Simulation summary

RPBE on rescaled r2SCAN geometries gives cleavage fracture along a (111) sheet of N_i defects in Cu [Fm-3m] (N coverage 4.52 atoms nm⁻² or 1 per 4 primitive 1×1 cells, no net cell charge, cleavage through a 2.06 Å interlayer gap) (remark: not checked against measurements) a change in rigid work of separation per N atom relative to the pure crystal of -0.26 eV, a maximum traction under rigid separation (estimated at the r2SCAN peak-traction opening) of 17.2 GPa and a relative change in peak traction compared with the pure crystal, estimated at the r2SCAN peak opening of -0.7 %.